{"compound": "La3Y5S8", "space_group": "R-3m", "system": "neutral S vacancy (VS) (next to 3 La and 3 Y), 32-atom cell, from the pure elements", "method": "SevenNet-l3i5 (machine-learned potential)", "formation energy [eV]": 4.41}
{"compound": "SrZnGa", "space_group": "Imm2", "system": "neutral Sr vacancy (16-fold site), 24-atom cell, from the pure elements", "method": "r2SCAN", "formation energy [eV]": 2.30}
{"compound": "GeSiC3", "space_group": "Cm", "system": "neutral C vacancy (VC) (next to 3 C), 50-atom cell, from the pure elements", "method": "HSE06", "remark": "doubtful: it includes the strain energy of another functional's geometry", "formation energy [eV]": 2.33}
{"compound": "Mn2Fe5Ni3", "space_group": "P2/m", "system": "neutral Ni vacancy (VNi) (next to 8 Fe and 4 Ni), 40-atom cell, from the pure elements", "method": "r2SCAN+rVV10", "remark": "doubtful: it includes the strain energy of another functional's geometry", "formation energy [eV]": 2.09}
{"compound": "Ti3Te", "space_group": "Pm-3n", "system": "neutral Ti-on-Te antisite defect (TiTe), 32-atom cell, Ti-rich", "method": "PBEsol", "formation energy [eV]": 0.01}
{"compound": "ordered Ga0.5Al0.5As", "space_group": "P3m1", "system": "neutral As vacancy (VAs) (site 2 of 6), 36-atom cell, from the pure elements", "method": "SevenNet-0 (machine-learned potential)", "formation energy [eV]": 2.59}
{"compound": "InGaBP3", "space_group": "Cm", "system": "neutral In vacancy (VIn), 36-atom cell, from the pure elements", "method": "vdW-DF2", "remark": "doubtful: it includes the strain energy of another functional's geometry", "formation energy [eV]": 1.32}
{"compound": "TaRhNi4", "space_group": "F-43m", "system": "neutral Ta vacancy, 24-atom cell, from the pure elements", "method": "r2SCAN", "formation energy [eV]": 5.05}
{"compound": "Ba2ScHfO6", "space_group": "Fm-3m", "system": "neutral O vacancy, 30-atom cell, from the pure elements", "method": "r2SCAN", "formation energy [eV]": 0.43}
{"compound": "K2TiRuO6", "space_group": "Fm-3m", "system": "neutral O vacancy (VO), 40-atom cell, from the pure elements", "method": "PBEsol", "formation energy [eV]": 2.32}
{"compound": "Ba3FeSn2O9", "space_group": "P-3m1", "system": "neutral Ba vacancy (VBa) (site 1 of 2), 30-atom cell, from the pure elements", "method": "vdW-DF-cx", "remark": "doubtful: it includes the strain energy of another functional's geometry", "formation energy [eV]": 9.20}
{"compound": "BaAuGe", "space_group": "P63/mmc", "system": "neutral Au-on-Ge antisite defect (AuGe), 24-atom cell, from the pure elements", "method": "r2SCAN", "remark": "doubtful", "formation energy [eV]": -0.16}